Simulation summary

With PBEsol, we obtain for BaVPO6 (P312) (on the lattice of BaVAsO6) a lowest optical phonon frequency at Γ (imaginary shown as negative) of -146.2 cm^-1.